Computed values

PBEsol run on monoclinic WMoN2 (#9), biaxially strained by -2% in the (001) plane finished: volume = 9.7 Å³/atom
PBE+U run on triple perovskite Sr3NiTa2O9 finished: lattice constant a = 5.698 Å, lattice constant c = 7.014 Å
PBE run on CuInO2 (P4mm), at 12 GPa (remark: doubtful) finished: change in volume = -14.38 %
SevenNet-l3i5+D3(BJ) (machine-learned potential) run on tetragonal Ga2AlAs3 (#119), +2% uniaxial deformation along [110] finished: energy relative to the unstrained cell = 1.475 meV/atom, uniaxial stress, positive in tension = 1.071 GPa
PBEsol+U run on KMgNiO6I (P312), +2.4% biaxial strain in the (0001) plane finished: net magnetic moment = 0.20 μB/atom
PBE run on PbZnS2 (P3m1) finished: formation energy = -0.52 eV/atom
LDA run on triclinic Hf3ZrTi2N6 (#2), biaxially strained by +1.6% in the (001) plane finished: calculated band gap = 0.00 eV
PBE run on monoclinic HZO (HfZrO4) (#7), biaxially strained by +3% in the (001) plane (remark: doubtful) finished: mean electron effective mass = 1.78 m_e
PBEsol run on ZrTiTe4, sheet (remark: without LO-TO splitting) finished: highest zone-center phonon frequency = 248 cm-1
HSE06 run on trigonal Cd2SSe (#156), +3% (11-20) biaxial strain, out-of-plane dimension fixed finished: calculated smallest direct gap = 1.214 eV
PET-OMat-S (machine-learned potential) run on monoclinic Hf2ZrCN2 (#12), C2/m ordering finished: volume = 12.1 Å³/atom
MACE-MPA-0 (machine-learned potential) run on pre-perovskite PbTiO3 (I4/m) finished: formation energy = -2.47 eV/atom; vs observed: PbTiO3 (distorted CaTiO3 type, P4mm): formation enthalpy = -286.5 kcal/mol (298 K)
PBE run on cubic Ba2TiSnO6 (#225) finished: calculated band gap = 2.55 eV
PBE run on PdNiSi2 (Pmn21) finished: formation energy = -0.47 eV/atom
PBE run on ZrSn2GeSi2N8 (Pm) finished: lattice constant a = 8.322 Å, lattice constant b = 3.212 Å, lattice constant c = 8.465 Å, density = 4.777 g/cm³, mean distance to the nearest neighbour = 1.856 Å, β of the conventional cell = 119.0 °
PBEsol run on orthorhombic CdZn3 (#25), +1.6% uniaxial deformation along [010] (remark: doubtful: it relaxed to a cell whose proportions differ from the given one's by over 8%) finished: energy relative to the unstrained cell = 0.295 meV/atom, uniaxial stress, positive in tension = 0.279 GPa
PBE run on monoclinic CrMnSi2 (#4), +3% axial strain along [010] at fixed cross-section finished: mean distance to the nearest neighbour = 2.328 Å, shortest distance from Mn to its first shell of neighbours = 2.306 Å, longest distance from Mn to its first shell of neighbours = 2.869 Å
r2SCAN run on cubic In3BP4 (#215) finished: calculated band gap = 0.67 eV
MACE-MPA-0 (machine-learned potential) run on PbCd5S2Se4 (Cm) (remark: without LO-TO splitting) finished: highest zone-center phonon frequency = 242 cm-1
PBE run on KLaTi2O6 (Amm2) finished: mean electron effective mass = 0.99 m_e
HSE06 run on SnSi3O8 (Cmmm), -2.4% uniaxial strain along [001] finished: calculated band gap = 5.99 eV
PBEsol run on tetragonal Zr4NbN5 (#139) (remark: doubtful) finished: lattice constant c = 22.61 Å
LDA run on Ga2AlP3 (P3m1) finished: volume = 20.1 Å³/atom
LDA run on rhombohedral CrAl2B6 (#166) finished: calculated band gap = 0.00 eV
PBE run on In4Al2Sb2PN3 (Pm) (remark: doubtful: it includes the strain energy of another functional's geometry) finished: formation energy = -0.15 eV/atom
HSE03 run on tetragonal hafnium oxide (HfO2) (#87) finished: calculated band gap = 5.32 eV; vs observed: HfO2 (phase not stated): band gap = 6.0 eV (gate oxide)
rVV10 run on HfMo3Te8 (Pm) finished: volume = 27.2 Å³/atom
optB88-vdW run on orthorhombic ZrVTi2Si4 (#65) finished: density of states within about 0.2 eV of the Fermi level = 0.630 states/eV per atom
PBEsol run on tetragonal GaAlP2 (#115), +1.5% uniaxial deformation along [001] finished: volume = 20.4 Å³/atom
PET-MAD-S 1.6 (machine-learned potential) run on monoclinic Sr3Ge2As4 (#14), biaxially strained by -2% in the (001) plane finished: energy relative to the unstrained cell = 5.629 meV/atom, mean in-plane stress, positive in tension = -1.657 GPa
HSE06 run on ScInN2 (P4/mmm) finished: calculated band gap = 1.40 eV
PBEsol run on cubic ZrCu2Ag (#225) finished: density of states within about 0.2 eV of the Fermi level = 0.695 states/eV per atom, mean Fermi velocity = 4.256 10⁵ m/s, shear modulus (Hill average) = 41.45 GPa, Young's modulus (Hill average) = 113.2 GPa, elastic constant C11 = 164.0 GPa, elastic constant C12 = 128.6 GPa